First-principles data

With r2SCAN+rVV10//rev-vdW-DF2, we obtain for HCl* → Cl* + H* on the Si-terminated C49-TiSi2(021) surface (a < c < b) (remark: the same calculation in rev-vdW-DF2 missed its lab check) an activation barrier from the adsorbed reactant of 0.05 eV and an energy of the transition state relative to the gas-phase reactant of -0.19 eV.
With PBE0-D3(BJ)//ωB97X-D3(BJ), we obtain for Cl⁺ fragment ion production via e⁻ + AlCl(OH) → Al(OH) + Cl⁺ + 2e⁻ in the gas phase (remark: not checked against measurements) a thermochemical threshold energy at 0 K of 16.07 eV.